The band of the symmetric C-H stretch of CH2 bonded to C and O (the higher in wavenumber of 2 such; one mode per cell) at the reacting site after the step O-HfCl3* + glycol → O-HfCl2(OCH2CH2OH)* + HCl (earlier: HfCl4 binds at O-H and loses Cl as HCl) on (101) surface of α-cristobalite SiO2 with 4.9 Q³ silanols/nm² (1.6 nm² cell) was studied in r²SCAN+rVV10 (remark: not checked against measurements; the product may have lower forms), where its infrared intensity (per cell, field normal to the surface) equals 9.5 km/mol.
Within ωB97M-V/SMD//B3LYP-D4 with 12 explicit outer waters, aqueous-phase [Ir(C3H4N2)(OH)(H2O)4]2+ (octahedral, singlet, ligand bound by 1 ring N, protonated at ring N; ligand, in any protonation state: imidazole) is found to have a total intrinsic atomic orbital charge on the outer waters of 0.53 e.
interstitial Li near the interface of HfO2/SiO2 on Si(001) (model 2) (2.3 Å into the amorphous SiO2 from interface 3, the second interface of SiO2 with HfO2, bonded to 2 O at charge +1) was studied in HISS (remark: one site in one model; shallow levels aren't counted), where its stable charge across the gap of Si equals 1 e.
Within r²SCAN with a full core hole, an O atom (neighbours Ga at 1.91 Å (which has 4 O), Ga at 1.98 Å (5 O), In at 2.28 Å (6 O), In at 2.32 Å (6 O)) in indium gallium oxide (amorphous, 2 In per 1 Ga) (defect-free, quenched sample 7, 1 eV broadening, energy scale calibrated to ZnO's measured peak) (remark: not checked against measurements; a learned potential made the glass) is found to have a peak cross-section of the O K-edge absorption (1st of 2 peaks) of 1.39 Mb and a peak cross-section of the O K-edge absorption (2nd of 2 peaks) of 0.79 Mb.
Within LAK on r²SCAN geometries, an In atom (bonded to 6 O at 2.14 to 2.26 Å) in amorphous indium gallium zinc oxide with an atomic ratio of In:Ga:Zn = 4:1:1 (defect-free, quenched sample 5) (remark: such values missed their lab check, which had only other elements; a learned potential made the glass; the sign means little, as η is near 1) is found to have a quadrupole coupling C_Q of ¹¹⁵In of 126 MHz.
Within rev-vdW-DF2, an ordered monolayer of the alcohol C8H18O (R-OH → RO* + ½ H2, R = octyl) on clean Rh(111) (4.02 molecules per nm², 1 per cell) (remark: this kind of calculation missed its lab check) is found to have a monolayer thickness (from the uncoated surface's top atom to the molecules', not counting H) of 9.2 Å.
A nearest-neighbor Mg_Si–Ti_Si pair in β-trisilicon tetranitride (P63/m, #176) (charge -1, C1 symmetry, local vibrational mode: the highest of 4, mostly of atoms other than the defect's Mg) was studied in PBEsol at r²SCAN's lattice, where its harmonic wavenumber equals 1178 cm-1.
Within HISS, an interstitial O2 in amorphous InGaZnO_x (In:Ga:Zn = 1:1:2) (at a site beside a void where it rests at charge 0 as a triplet O2 molecule, with O bonded to no metal, and O bonded to no metal) (remark: a learned potential made the glass; not checked against measurements, and a related check on crystals missed; one site in one model; includes a lasting rearrangement of the glass) is found to have a transition level below conduction band (0/-2) of 0.93 eV and a transition level below conduction band (-1/-2) of 1.02 eV.
An O atom (bonded to 2 In, 1 Ga and 1 Zn; 3.05 Å from the defect) at an O vacancy holding one H (charge -1; as H on metal; the missing O was bonded to 2 Ga and 1 Zn; nearest metals Ga at 1.5 Å, Ga at 1.5 Å, Zn at 2.0 Å, Zn at 3.8 Å and In at 3.8 Å) in amorphous InGaZnO4 was studied in LAK on r²SCAN geometries (remark: such values missed their lab check; a learned potential made the glass; metals trap two of the electrons, and in HSE06 such forms are almost never as stable as charge +1), where its quadrupole coupling C_Q of ¹⁷O equals 2.40 MHz.
the vapor-phase ligand metathesis of SiH2Br2 with BH3 giving SiH3Br and BH2Br was studied in ωB97X-D3(BJ), where its reaction entropy at 298 K and 1 bar equals 10.4 J/(mol K) and its zero-point contribution to the reaction enthalpy equals 1.9 kJ/mol.
Within r2SCAN, a nearest-neighbor B_C–S_C pair in 4H-carborundum (4H polytype, charge 0, C1 but nearly Cs symmetry, atom: the defect's B, with 4 Si as neighbours) is found to have an on-site force constant (stiffest axis, with all other atoms held) of 30.0 eV/Å², an on-site force constant (middle axis, with all other atoms held) of 27.3 eV/Å² and an on-site force constant (softest axis, with all other atoms held) of 24.5 eV/Å².
Sn_P in gallium monophosphide (charge 0, spin 1/2, about C1 symmetry, nucleus: P with 4 Ga at 2.34 to 2.37 Å, 3.91 Å from the atom with the most spin) was studied in DD-PBE0 on HSE06 geometries (remark: the isotropic part lacks core polarization), where its isotropic ³¹P hyperfine coupling a equals 37.5 MHz and its axial ³¹P hyperfine coupling b (A∥ = a + 2b) equals 22.3 MHz.
a 5-layer MoS2 multilayer with the stacking sequence AbA CaC AbA CaC AcA (sites lettered from the bottom, anions in capitals) was studied in rev-vdW-DF2 (remark: not checked against measurements; this method probably binds layers somewhat too strongly), where its interlayer binding energy (per interface) equals 22.68 meV/Å².
Within PBEsol, the band of the symmetric C-H stretch of CH3 bonded to Si (2 modes per cell) at the reacting site after the step SiMe3* → SiMe2* + Me* (earlier: SiMe3(NMe2) dissociates at its bond to NMe2) on clean Al(111) (1.1 nm² cell) (remark: not checked against measurements; the product may have lower forms) is found to have an infrared intensity (per cell, field normal to the surface) of 7.7 km/mol.
the Si–H hydrolysis step for Si(SiH3)(OH)2-H in water, facilitated by NH3 (silicon cluster model) (3 further explicit waters, etchant at 1 mol/L, associative path) was studied in PBE0-D3(BJ)/SMD//B3LYP-D4 (remark: this method missed its lab check; the change with temperature is unreliable), where its log10 of the Eyring rate per bond in s⁻¹ (80 °C, 1 mol/L of etchant) equals 2.7.
Within r²SCAN on HSE06 geometries, Ca_Ga in gallium mononitride (charge 0, spin 1/2, about Cs symmetry, nucleus: Ga with 4 N at 1.93 to 1.95 Å, 3.38 Å from the atom with the most spin) is found to have a quadrupole coupling eQVzz/h of ⁶⁹Ga of -3.29 MHz and a net spin on the atom (in its Voronoi cell) of -0.002 electrons.